Benchmark for Pb4SCl6 (Imm2)

Band gap
- experiment: 2.5 eV (optical gap, Pb4SeBr6 type, reflection spectra)
- calculated, r²SCAN+rVV10: 2.70 eV
- calculated, hybrid DFT (HSE06): 3.12 eV
- calculated, DD-RSH-CAM with spin-orbit coupling: 3.23 eV

Density
- experiment: 6.1 g/cm³ (orthorhombic, calculated from X-ray cell)
- experiment: 6.08 g/cm³ (orthorhombic, directly measured)
- calculated, r²SCAN+rVV10: 6.11 g/cm³